Computed values

crystal  space group  functional  remark  result  measured
TaNiCuAl  F-43m  EAM (force field)  -  shear modulus (Hill average) 21.71 GPa; Young's modulus (Hill average) 61.32 GPa; elastic constant C11 119.7 GPa; elastic constant C12 114.9 GPa; elastic constant C44 61.33 GPa; Poisson's ratio (Hill average) 0.412  -
Al4As6BIn  P3m1  SevenNet-0 (machine-learned potential)  -  shear modulus (Hill average) 29.01 GPa; Young's modulus (Hill average) 75.83 GPa; elastic constant C11 108.3 GPa; elastic constant C12 47.00 GPa; elastic constant C13 39.78 GPa; elastic constant C33 119.5 GPa  -
Al4InNAs4  Imm2  PBEsol  -  shear modulus (Hill average) 41.06 GPa; Young's modulus (Hill average) 105.0 GPa; highest zone-centre vibration of the computed cell 701.8 cm⁻¹; energy of mixing from In5NAs4 and Al5NAs4 in the Imm2 structure -15.13 meV/atom; Poisson's ratio (Hill average) 0.279; longitudinal speed of sound in a polycrystal 5.591 km/s  -
Cl4La4SSe3  Pm  SevenNet-l3i5 (machine-learned potential)  -  shear modulus (Hill average) 22.49 GPa; Young's modulus (Hill average) 59.91 GPa; highest zone-centre vibration of the computed cell 225.7 cm⁻¹; energy of mixing from LaSeCl and LaSCl in the Pnma structure 2.687 meV/atom; Poisson's ratio (Hill average) 0.332; longitudinal speed of sound in a polycrystal 4.103 km/s  -
CdMgP4Si2  I-4  PET-MAD-S 1.6 (machine-learned potential)  -  shear modulus (Hill average) 38.24 GPa; Young's modulus (Hill average) 98.17 GPa; elastic constant C11 118.5 GPa; elastic constant C12 55.10 GPa; elastic constant C13 60.82 GPa; elastic constant C33 93.13 GPa  -
AgBiOTe  P4/nmm  SevenNet-l3i5 (machine-learned potential)  -  shear modulus (Hill average) 19.91 GPa; Young's modulus (Hill average) 54.36 GPa; elastic constant C11 106.7 GPa; elastic constant C12 60.12 GPa; elastic constant C13 49.21 GPa; elastic constant C33 83.87 GPa  -
AlAs3Ga7N5  P3m1  SevenNet-0 (machine-learned potential)  -  shear modulus (Hill average) 21.83 GPa; Young's modulus (Hill average) 59.13 GPa; elastic constant C11 86.73 GPa; elastic constant C12 55.16 GPa; elastic constant C13 51.53 GPa; elastic constant C33 126.0 GPa  -
Ti4NiAg  Cmmm  SevenNet-0 (machine-learned potential)  -  shear modulus (Hill average) 15.35 GPa; Young's modulus (Hill average) 44.21 GPa; Poisson's ratio (Hill average) 0.440; longitudinal speed of sound in a polycrystal 4.832 km/s; transverse speed of sound in a polycrystal 1.584 km/s; elastic Debye temperature 212.2 K  -
CsHIRb3Te  Imm2  PET-MAD-S 1.6+D3(BJ) (machine-learned potential)  -  shear modulus (Hill average) 7.14 GPa; Young's modulus (Hill average) 18.00 GPa; highest zone-centre vibration of the computed cell 680.9 cm⁻¹; energy of mixing from Cs4TeHI and Rb4TeHI in the I4mm structure 20.71 meV/atom; Poisson's ratio (Hill average) 0.260; longitudinal speed of sound in a polycrystal 2.436 km/s  -
RaInO6I  P312  PBEsol  -  shear modulus (Hill average) 32.60 GPa; Young's modulus (Hill average) 86.28 GPa; elastic constant C11 160.0 GPa; elastic constant C12 88.13 GPa; elastic constant C13 47.09 GPa  -
As2PSc6Se3  C2/m  PET-MAD-S 1.6 (machine-learned potential)  -  shear modulus (Hill average) 53.84 GPa; Young's modulus (Hill average) 133.3 GPa; highest zone-centre vibration of the computed cell 293.0 cm⁻¹; energy of mixing from Sc2AsSe and Sc2PSe in the P4/mmm structure -1.410 meV/atom; Poisson's ratio (Hill average) 0.238; longitudinal speed of sound in a polycrystal 5.757 km/s  -
MoPt4W  P4/mmm  SevenNet-l3i5 (machine-learned potential)  -  shear modulus (Hill average) 54.05 GPa; Young's modulus (Hill average) 151.6 GPa; elastic constant C11 343.5 GPa; elastic constant C12 184.1 GPa; elastic constant C13 240.6 GPa; elastic constant C33 315.9 GPa  -
MoS5TeW2  Cm  GFN1-xTB (tight binding)  -  shear modulus (Hill average) 51.52 GPa; Young's modulus (Hill average) 124.5 GPa; Poisson's ratio (Hill average) 0.208  -
Y2Ga2Se  R-3m  PBEsol  -  shear modulus (Hill average) 55.20 GPa; Young's modulus (Hill average) 134.7 GPa; elastic constant C11 178.9 GPa; elastic constant C12 44.04 GPa; elastic constant C13 48.08 GPa; elastic constant C33 103.8 GPa  -
Ba2STe  R-3m  r²SCAN  -  shear modulus (Hill average) 21.26 GPa; Young's modulus (Hill average) 53.46 GPa; elastic constant C11 62.76 GPa; elastic constant C12 20.96 GPa; elastic constant C13 26.57 GPa  -
K2YSbTe4  P2/m  PET-OMat-S (machine-learned potential)  -  shear modulus (Hill average) 16.06 GPa; Young's modulus (Hill average) 39.96 GPa; Poisson's ratio (Hill average) 0.244; longitudinal speed of sound in a polycrystal 3.230 km/s; transverse speed of sound in a polycrystal 1.879 km/s; elastic Debye temperature 187.1 K  -
rock-salt caesium bromide  -  PBEsol  -  shear modulus (Hill average) 5.69 GPa; Young's modulus (Hill average) 14.83 GPa; energy relative to the CsCl type structure -5.49 meV/atom; Poisson's ratio (Hill average) 0.304; longitudinal speed of sound in a polycrystal 2.308 km/s  CsBr (CsCl type, Pm-3m): longitudinal speed of sound = 2.478 km/s (single crystal, 298 K, Hill average of single-crystal constants, ultrasonic pulse); CsBr (Pm-3m): shear modulus = 8.6 GPa, Young's modulus = 22 GPa, Poisson's ratio = 0.263 (298 K, adiabatic, Hill average of single-crystal elastic constants, ultrasonic)
Cu2In4PSbTe4  C222  PET-MAD-S 1.6 (machine-learned potential)  -  shear modulus (Hill average) 20.90 GPa; Young's modulus (Hill average) 54.89 GPa; Poisson's ratio (Hill average) 0.313; longitudinal speed of sound in a polycrystal 3.661 km/s; transverse speed of sound in a polycrystal 1.909 km/s; elastic Debye temperature 204.3 K  -
Sr2AuAl7  P-4m2  MACE-MPA-0 (machine-learned potential)  -  shear modulus (Hill average) 17.62 GPa; Young's modulus (Hill average) 48.01 GPa; elastic constant C11 95.67 GPa; elastic constant C12 23.81 GPa; elastic constant C13 47.39 GPa; elastic constant C33 103.4 GPa  -
Cd2CoMgO4  R3m  PET-OMat-S (machine-learned potential)  not the ground state  shear modulus (Hill average) 24.97 GPa; Young's modulus (Hill average) 69.25 GPa; elastic constant C11 136.7 GPa; elastic constant C12 77.57 GPa; elastic constant C13 77.41 GPa; elastic constant C33 187.8 GPa  -
AgLiO  Cmmm  MACE-MPA-0 (machine-learned potential)  -  shear modulus (Hill average) 37.26 GPa; Young's modulus (Hill average) 96.31 GPa; highest zone-centre vibration of the computed cell 598.5 cm⁻¹; Poisson's ratio (Hill average) 0.292; longitudinal speed of sound in a polycrystal 4.724 km/s; transverse speed of sound in a polycrystal 2.560 km/s  -
Br2Cl4Fr2NaSc  I4/mmm  PET-MAD-S 1.6 (machine-learned potential)  -  shear modulus (Hill average) 12.31 GPa; Young's modulus (Hill average) 30.54 GPa; elastic constant C11 38.60 GPa; elastic constant C12 9.84 GPa; elastic constant C13 8.23 GPa; elastic constant C33 47.09 GPa  -
AlMo5  Cmmm  PET-OMat-S (machine-learned potential)  -  shear modulus (Hill average) 80.63 GPa; Young's modulus (Hill average) 214.5 GPa; Poisson's ratio (Hill average) 0.330; longitudinal speed of sound in a polycrystal 5.948 km/s; transverse speed of sound in a polycrystal 2.996 km/s; elastic Debye temperature 400.2 K  -
CrGe2  I4/mmm  SevenNet-0 (machine-learned potential)  -  shear modulus (Hill average) 23.67 GPa; Young's modulus (Hill average) 64.94 GPa; elastic constant C11 105.7 GPa; elastic constant C12 64.50 GPa; elastic constant C13 73.39 GPa; elastic constant C33 135.0 GPa  -
CaS3Sn2  I4/mmm  PBEsol  -  shear modulus (Hill average) 32.40 GPa; Young's modulus (Hill average) 82.58 GPa; elastic constant C11 108.1 GPa; elastic constant C12 58.75 GPa; elastic constant C13 18.00 GPa; elastic constant C33 143.6 GPa  -
ScPd2Ag  P4/mmm  PET-OMat-S (machine-learned potential)  -  shear modulus (Hill average) 51.30 GPa; Young's modulus (Hill average) 135.6 GPa; elastic constant C11 171.0 GPa; elastic constant C12 95.18 GPa; elastic constant C13 107.4 GPa; elastic constant C33 179.0 GPa  -
TiNbZn6  P4/mmm  PET-OMat-S (machine-learned potential)  -  shear modulus (Hill average) 57.10 GPa; Young's modulus (Hill average) 147.2 GPa; elastic constant C11 159.0 GPa; elastic constant C12 96.85 GPa; elastic constant C13 94.50 GPa; elastic constant C33 154.7 GPa  -
Ba2TiSnSe6  Fm-3m  LDA  -  shear modulus (Hill average) 23.57 GPa; Young's modulus (Hill average) 62.41 GPa; elastic constant C11 101.3 GPa; elastic constant C12 38.06 GPa; elastic constant C44 19.33 GPa; Poisson's ratio (Hill average) 0.324  -
AuCuPtTi  I-4m2  EAM (force field)  -  shear modulus (Hill average) 42.19 GPa; Young's modulus (Hill average) 116.9 GPa; elastic constant C11 197.1 GPa; elastic constant C12 159.9 GPa; elastic constant C13 152.9 GPa; elastic constant C33 199.9 GPa  -
Li2BaHfO4  I-42m  MACE-MPA-0 (machine-learned potential)  -  shear modulus (Hill average) 27.90 GPa; Young's modulus (Hill average) 73.05 GPa; elastic constant C11 133.0 GPa; elastic constant C12 45.12 GPa; elastic constant C13 35.50 GPa; elastic constant C33 89.24 GPa  -
Mg5S3Se2  Cm  MACE-MPA-0 (machine-learned potential)  -  shear modulus (Hill average) 18.10 GPa; Young's modulus (Hill average) 48.73 GPa; highest zone-centre vibration of the computed cell 337.3 cm⁻¹; Poisson's ratio (Hill average) 0.346; longitudinal speed of sound in a polycrystal 5.528 km/s; transverse speed of sound in a polycrystal 2.684 km/s  -
Y2LuAlO6  R-3  PET-OMat-S (machine-learned potential)  -  shear modulus (Hill average) 72.83 GPa; Young's modulus (Hill average) 185.1 GPa; elastic constant C11 306.9 GPa; elastic constant C12 117.1 GPa; elastic constant C13 49.26 GPa; elastic constant C33 209.5 GPa  -